DFT results

Calculations on Si on Al's site next to a vacancy of N in wurtzite AlN in P63mc (charge +1, Cs symmetry, atom: the defect's Si, with 3 N as neighbours) with PBEsol at r²SCAN's lattice yield an ωE (stiffest axis, all other atoms clamped) of 461 cm^-1.
With rev-vdW-DF2//r²SCAN+rVV10, we obtain for the reaction O-SiH(NMe2)2* + OH → O-SiH(NMe2)(NMeCH2)* + H2O (hydrogen abstraction by a radical; following O-H* + SiH(NMe2)3 → O-SiH(NMe2)2* + HNMe2; the grafted Si is bonded to one O of the surface) on α-cristobalite SiO2(101) with 4.9 single silanols per nm² (1.63 nm² cell) (remark: not checked against measurements; no saddle was found; the barrier from the intact adsorbed state is unknown) an overall barrier height including desorption, max(Ej − Ei) over all states i and later states j of 0.73 eV.
Calculations on interstitial hydrogen next to phosphorus substituting for tellurium (Hᵢ–P_Te) in CdTe (0 charge state, C_3v configuration) with PBEsol at r²SCAN's lattice (remark: the structure may be metastable in r2SCAN) yield a H–P bond length at the defect (64-site supercell, single k-point) of 1.446 angstrom.
Calculations on O interstitial in amorphous In-Ga-O (In:Ga = 1:1) (site where it relaxes to a peroxide ion at charge 0, O bonded to In (2.26, 2.31, 2.41 Å) and its partner O to In (2.16, 2.30 Å), EF at the conduction band bottom, against ½O₂) with HISS (remark: a learned potential made the glass; not checked against measurements, and a related check on crystals missed; one site in one model) yield an E^f (q = 0) of 0.97 eV and an E^f (q = -2) of -1.97 eV.
With r²SCAN+rVV10//rev-vdW-DF2, we obtain for the dissociation of adsorbed HCHO into adsorbed CH₂ and O on Mo(110) at an EtCp precoverage of 2.3 nm⁻² (in-plane cell area 1.75 nm²) (remark: the same calculation in rev-vdW-DF2 missed its lab check on clean surfaces' barriers) an intrinsic activation energy of the surface step, from the adsorbed reactant of 0.54 eV and an activation barrier for the back reaction starting from separately adsorbed products of 2.23 eV.
With HSE06 on r²SCAN geometries, we obtain for an H atom (neighbours Zn at 1.64 Å (which has 2 O), Zn at 1.82 Å (3 O); nearest O at 2.62 and 2.69 Å) at an O vacancy holding one H (charge 0; as H on metal; the missing O was bonded to 4 Zn; nearest metals Zn at 1.5 Å, Zn at 1.6 Å, Zn at 1.8 Å, Zn at 2.4 Å and Zn at 3.5 Å) in amorphous Ga-Zn oxide (Ga:Zn = 1:2) (remark: not checked against measurements; a learned potential made the glass; this form is never the stable one in HSE06) an isotropic hyperfine constant A_iso of ¹H of 277 MHz, a smallest-magnitude eigenvalue of the ¹H hyperfine matrix of 275 MHz, a principal ¹H hyperfine coupling constant of intermediate magnitude of 277 MHz and a ¹H HFCC (largest-magnitude principal component) of 280 MHz.
With RPBE on r²SCAN geometries, we obtain for V on Ti's site in TiC in Fm-3m (remark: not checked against measurements) a dissolution energy of V with elemental bulk V and Ti as reference states of 0.67 eV.
With B2GP-PLYP-D3(BJ)//ωB97X-D3(BJ), we obtain for gaseous TeH(NEt2) (name: (diethylamido)hydridotellurium) (remark: not checked against measurements) a vertical ionization potential of 8.16 eV, an electron affinity (adiabatic, anion in loosely held pieces) of 0.63 eV and a vertical detachment energy (VDE) of the anion as a loosely bound fragment complex of 2.27 eV.
Calculations on F₂-adsorbed hydroxylated wurtzite ZnO(0001) slab with 5.6 bridging OH/nm² (coverage 0.92 per nm², reacted: split into 2 × F (on Zn), 1 F-F bond opened) with rev-vdW-DF2//r²SCAN+rVV10 (remark: not checked against measurements; a self-trapped state could be lower; the gap nearly closes, so it's sensitive to the cell and method; the slab has an unscreened polarization field) yield a reactive chemisorption energy, gas-phase reference (negative = exothermic) of -3.98 eV.
With r²SCAN-D4/SMD//B3LYP-D4, we obtain for HF-mediated Sn–O bond scission in aqueous Sn(CH₃)₂(OH)-OSn(OH)₂CH₃ (a molecular model of a tin-oxo photoresist) (3 added explicit waters, c(etchant) = 1 mol/L, via initial addition of the new group to the metal) (remark: this method missed its lab check; the metal has fewer neighbors than in many solids, so may react far more easily than its film; the metal may hold too few waters; ωB97M-V's barriers on metals are below measured ones; forms with a further bridge, which can be much lower, were left out) a ΔG‡(25 °C, largest rise from reactants or any earlier minimum) of 31.5 kJ mol⁻¹ and a log10 of the reaction rate per bond in 1/s from the Eyring equation at 25 °C with 1 M etchant of 7.3.
With RPBE//rev-vdW-DF2, we obtain for the reaction Cu(C2H4)* → Cu* + C2H4* on Al/Cu-terminated θ-CuAl2(101) an intrinsic activation energy of the surface step, from the adsorbed reactant of 0.60 eV.
With r²SCAN+rVV10, we obtain for a free-standing (110) film of 6 cation layers cut from rutile (P42/mnm) TiO2 (2×1 cell, bare, doped with 1 Be for Ti and 1 O vacancy per 38 Å² cell, dopants in the middle layers) (remark: not checked against measurements) a solution energy (taking up wurtzite BeO and giving off rutile TiO2) of 2.088 eV per Be and an absolute change in vacuum-level offset upon doping of 0.10 eV.
With r²SCAN with a full core hole, we obtain for an O atom (neighbours Ga at 1.86 Å (which has 4 O), Ga at 1.86 Å (4 O), Ga at 1.97 Å (4 O); 2.4 Å from the defect) at an O vacancy (charge 0; the missing O was bonded to 3 Ga; nearest metals Ga at 1.4 Å, Ga at 1.6 Å, Ga at 2.0 Å, Ga at 2.8 Å and Zn at 3.1 Å) in amorphous Ga-Zn oxide (Ga:Zn = 5:1) (1 eV broadening, energy scale calibrated to ZnO's measured peak) (remark: such values missed their lab check; a learned potential made the glass) a leading-edge position of the O K-edge XAS at σ_abs = 0.25 Mb of 532.58 eV, an O K-edge XAS centroid (528–548 eV) of 538.70 eV, an oxygen K-edge absorption peak energy (1st of 2 peaks) of 534.3 eV and a photon energy of O K-edge absorption peak 2 of 2 of 536.9 eV.
With PBEsol on r²SCAN geometries, we obtain for Os in solid solution in Cu in Fm-3m (remark: the same calculation in r2SCAN missed its lab check on differences between solutes) an equilibrium activation energy for diffusion by the vacancy mechanism, relative to its most stable site of 2.79 eV.
Calculations on the reaction Ru(acac)2(CO)2* + O* → Ru(acac)(CO)2* + CH3C(O)2CHC(CH3)O* on Ru(10-15) (acac: acetylacetonate) with rev-vdW-DF2 (remark: the barrier may be far too high, as the path may not begin at the reactant's lowest pose; DFT didn't follow the whole path) yield a change in forward activation energy on including zero-point energy of -0.11 eV.
With RPBE//rev-vdW-DF2, we obtain for the reaction Ti(N(CH3)2)4(g) + 3 AlH3(N(CH3)3)(g) → Al3Ti(s) + 3 N(CH3)3(g) + 4 CH3NCH2(g) + 13/2 H2(g) (remark: this method missed its lab check, putting depositions too far uphill) a reaction energy (electronic) of 3.37 eV, a free energy change of the reaction at 200 °C, 1 bar of each gas of -3.33 eV, a free energy change of the reaction at 300 °C, 1 bar of each gas of -4.54 eV and a free energy change of the reaction at 400 °C, 1 bar of each gas of -5.77 eV.